DFT results

[RPBE] Co2NiSi6 (P-3m1, trigonal), substitutional indium impurity at the silicon site (next to 1 Co and 3 Ni), with 16.7% indium: density of electronic states g(E) within roughly 0.4 eV on either side of the Fermi level = 0.345 states/eV per atom
[r²SCAN+D3(BJ)-ATM] HfWO4 (Cmmm, orthorhombic), substitutional antimony impurity at the tungsten site, 25% Sb doping, -1% biaxial strain in the (001) plane ({001} in the parent tetragonal cell) (remark: doubtful): density of electronic states g(E) within roughly 0.4 eV on either side of the Fermi level = 0.397 states/eV per atom
[GGA-PBE] WNbS4, free-standing 2D crystal: density of electronic states g(E) within roughly 0.4 eV on either side of the Fermi level = 0.433 states/eV per atom
[GGA-PBE] TaTiV2Si8 (C222): density of electronic states g(E) within roughly 0.4 eV on either side of the Fermi level = 0.399 states/eV per atom, mixing energy relative to TiVSi4 and TaVSi4 in the F222 structure = -0.419 meV atom⁻¹
[GGA-PBE] Hf6Al2CN (C2/m), neutral Al-on-Hf antisite (next to 1 C and 1 N), 30-atom cell: density of electronic states g(E) within roughly 0.4 eV on either side of the Fermi level = 0.541 states/eV per atom
[GGA-PBEsol] perovskite Ti3AlC: density of electronic states g(E) within roughly 0.4 eV on either side of the Fermi level = 0.654 states/eV per atom
[TPSS] HfW2GeO8 (Immm, orthorhombic): density of electronic states g(E) within roughly 0.4 eV on either side of the Fermi level = 0.301 states/eV per atom
[LDA] CaAg (P4/mmm): density of electronic states g(E) within roughly 0.4 eV on either side of the Fermi level = 0.687 states/eV per atom, direction-averaged Drude plasma frequency = 6.294 eV, unscreened plasma energy in the basal plane = 6.296 eV, unscreened plasma frequency along c = 6.289 eV, ρ × λ (directional average) = 9.428 10⁻¹⁶ Ω m², ρλ figure of merit for basal-plane transport = 9.435 10⁻¹⁶ Ω m²
[GGA-PBE] MgAl3B8 (P6/mmm, hexagonal), substitutional lead impurity at the magnesium site, sublattice concentration 1/4 (remark: doubtful: the k-mesh, or the interpolation on it, may be too coarse): density of electronic states g(E) within roughly 0.4 eV on either side of the Fermi level = 0.129 states/eV per atom
[LDA] CoNi3Si4 (R3, rhombohedral) (remark: doubtful: the average over energy may be far from the value at the Fermi level itself, and can even change the other way): density of electronic states g(E) within roughly 0.4 eV on either side of the Fermi level = 0.357 states/eV per atom
[r²SCAN] In3NAsSb (P3m1, trigonal), neutral native nitrogen interstitial, 24-atom host supercell: density of electronic states g(E) within roughly 0.4 eV on either side of the Fermi level = 0.227 states/eV per atom
[r²SCAN] SnGe6Si (P3m1), Al substituting for Sn, 1 in 4 (remark: doubtful): density of electronic states g(E) within roughly 0.4 eV on either side of the Fermi level = 0.075 states/eV per atom